Computed values

Q: What does DFT-r2SCAN give for the (110) surface of FeCoGe4 (Cmmm) (Ge termination above Fe)?
A: The workfunction is 4.46 eV.

Q: What does DFT-r2SCAN give for the (010) surface of CaYCuS3 (Cmcm) (Ca termination above 2 S, from the bulk band edges)?
A: The E_vac − E_CBM is 1.97 eV.

Q: What does DFT-r2SCAN give for the (11-21) surface of DyRh3B2 (P6/mmm) (Rh termination above DyRh2B2)?
A: The workfunction is 4.21 eV.

Q: What does r2SCAN with HSE06 band edges give for a substitutional aluminum impurity at the hafnium site in Hf3SnO8 (P2) (Wyckoff site 1c, atomic coordinates 0.5, 0.5, 0)?
A: The trap level Et − Ev (-1/0) is 1.49 eV and the trap depth Ec − Et (-1/0) is 4.02 eV.

Task: estimate the DFT-HSE06 result for Cd on In's site next to Mg on In's site in zinc-blende InP (F-43m).
Answer: pair binding energy for Fermi energy at mid-gap (energy cost of separating the pair) -0.30 eV and pair binding energy for Fermi energy at the conduction band edge (energy cost of separating the pair) -0.30 eV

Task: estimate the DFT-r2SCAN result for a pair made of a substitutional sulfur impurity at the oxygen site and a substitutional tin impurity at the hafnium site in monoclinic hafnium dioxide (remark: a level of S_O–Sn_Hf may be missing).
Answer: trap level Et − Ev (+2/+4) 0.73 eV, trap level Et − Ev (0/+2) 1.02 eV and trap level Et − Ev (-2/0) 3.84 eV

Q: What does DFT-r2SCAN give for the (10-2) surface of CuAuSeS3 (P21/m) (half a layer of Se2S4 termination above S, from the bulk band edges)?
A: The ionization potential (IP) is 5.66 eV.

Q: What does CCSD(T) embedded in RPA+ give for indium interstitial migration in wurtzite gallium mononitride (+3 charge state) (remark: In r2SCAN a form with the displaced host atom further from the guest, or the host further rearranged, lies up to 0.3 eV below the lowest compact form; this method missed its lab check)?
A: The E_mig (within the (0 0 1) plane) is 1.14 eV.